## Mo(110) slab with a p(2×1) array of O adatoms in threefold-coordinated hollows (½ monolayer), surface Mo atom (bonded to 2 O and 10 Mo, and to C of the adsorbate; 1.1 Å below the adsorbate-free surface's top heavy atom) beside intact adsorbed HfCp2Me2, coverage 0.89 per nm²
r²SCAN on r²SCAN+rVV10 geometries results
remark: at best metastable, as a reacted form is lower
ground-state q_Bader(Mo): 0.68 e
Bader charge on Mo in the core-hole state, including the charge of the hole: 0.21 e

## metallic silver (Ag) (Fm-3m), molybdenum on the silver sublattice at the γ_us configuration for (111) slip by 1/6[11-2]
r2SCAN results
Bader charge on Mo at the site closest to the fault plane: 0.64 e
nearest-neighbour distance of Mo at the site closest to the fault plane: 2.854 angstrom
Bader charge on Mo in the bulk-like region far from the fault: 0.64 e
nearest-neighbor distance of Mo far from the fault: 2.908 angstrom
relaxation volume at a bulk-like site far from the fault plane: 1.6 Å^3

## added Mo atom in a-SiOCN (11% H), charge +1, mean over cells
r2SCAN results
remark: the glass is a bond-switching model
Bader atomic charge of Mo at the TS of the hop: 0.94 e
M_tot at the migration TS: 3.7 μB
shortest interatomic distance to Mo at the migration transition state: 2.13 angstrom
E_strain(TS) of the amorphous host, migration: 1.70 eV

## 2H-moly disulfide (P6_3/mmc), chlorine atom occupying a sulfur lattice site, 2H polytype, at the measured lattice, charge +1
r2SCAN results
⟨q_Bader⟩ over 3 Mo atoms at 2.5 Å from the defect centre: 1.25 e
atoms-in-molecules (AIM) charge of one sulfur atom 3.1 Å from the defect's center: -0.62 e
⟨q_Bader⟩ over 6 S atoms at 3.2 Å from the defect centre: -0.61 e
⟨q_Bader⟩ over 3 S atoms at 3.5 Å from the defect centre: -0.63 e
⟨q_Bader⟩ over 2 Mo atoms at 4.0 Å from the defect centre: 1.25 e
⟨q_Bader⟩ over 4 S atoms at 4.5 Å from the defect centre: -0.60 e

## Ge(100)-(2×1):H with H–Ge–Ge–H dimers, Mo atom (in ClMoO2; bonded to 2 O and Cl, and to Ge of the surface) of the adsorbed product of the step Ge-H* + MoO2Cl2 → Ge-MoO2Cl* + HCl, coverage 0.78 per nm²
r²SCAN on r²SCAN+rVV10 geometries results
remark: the product may have lower forms
ground-state q_Bader(Mo): 2.07 e